Calculated properties

formula; method; remark; result
Fm-3m VN(100) on Ia-3 Lu2O3(110); r2SCAN+rVV10; this method failed a lab check: work of separation; ideal work of separation 1.38 J/m2
cubic Y3Al5O12(110)/half-Heusler VFeSb(110) heterojunction; r2SCAN+rVV10 with HSE06 band edges; -; "valence-band offset (Y3Al5O12 minus VFeSb) -3.45 eV; conduction-band offset (Y3Al5O12 minus VFeSb) 1.36 eV"
vertical PtSTe/Mo0.75W0.25S2 heterostructure of monolayers; HSE06 with r2SCAN's spin-orbit shift; -; "computed energy gap of Mo0.75W0.25S2 2.06 eV; computed energy gap of PtSTe 1.23 eV"
orthorhombic Sr2Si(100) on top of hexagonal MoTe2(0001); r2SCAN+rVV10; -; "ideal work of separation 0.584 J/m2; shortest distance across the interface 3.24 Å; interface dipole -1.89 eV"
trigonal Sb2Te(0001) on top of cubic ZnS(110); r2SCAN+rVV10; this method failed a lab check: work of separation; ideal work of separation 0.314 J/m2
trigonal SrZn2As2(0001) with a fcc Au(111) overlayer, fit 2; r2SCAN+rVV10 with HSE06 band edges; this method failed a lab check: a barrier's change between two metals on one substrate; "Schottky barrier Φn 0.835 eV; Schottky barrier Φp 0.253 eV"
monoclinic InTaO4(11-1) on top of hexagonal CdSe(10-10); r2SCAN+rVV10; -; "ideal work of separation 0.588 J/m2; shortest distance across the interface 2.26 Å; interface dipole 0.151 eV"
cubic CaSe(100) on top of cubic C(110), fit 2; r2SCAN+rVV10; -; shortest distance across the interface 2.06 Å
fergusonite GdNbO4(22-1)/cubic Si(111) heterojunction; r2SCAN+rVV10 with HSE06 band edges; 4f levels left out; "valence-band offset (GdNbO4 minus Si) -4.36 eV; conduction-band offset (GdNbO4 minus Si) -0.288 eV"
δ-NbN(100) on top of cubic ScAl3(100); r2SCAN+rVV10; -; "ideal work of separation 1.77 J/m2; shortest distance across the interface 2.21 Å; contact potential across the interface -0.554 eV"
rhombohedral RbPrSe2(0001)/chalcopyrite CuBS2(103) heterojunction; r2SCAN+rVV10 with HSE06 band edges; 4f levels left out; "valence-band offset (RbPrSe2 minus CuBS2) 2.07 eV; conduction-band offset (RbPrSe2 minus CuBS2) 1.85 eV"
tetragonal MgF2(110) on top of zinc-blende AlSb(110); r2SCAN+rVV10; -; "ideal work of separation 0.365 J/m2; shortest distance across the interface 1.89 Å; interface dipole -0.542 eV"